Simulation summary

Bi3O4Cl (space group P2/c); r2SCAN+rVV10; formation enthalpy: -1.41 eV atom⁻¹
Ir8Ni13Si2B6 (space group Fm-3m), (100) surface, slab: large; r²SCAN; r2SCAN E_ad(H2O): -0.63 eV; r2SCAN E_ad(NH3): -1.24 eV; r2SCAN adsorption energy difference (H2O minus NH3): 0.61 eV